First-principles data

Compound & Symmetry & Functional & Mean bond length between the Na site and its 6 nearest neighbours [angstrom] \\
\hline
NaO2F2 & C2/m, No. 12 & GGA-PBEsol & 2.318 \\
Na2HgTe2 & P21/m & GGA-PBEsol & 3.168 \\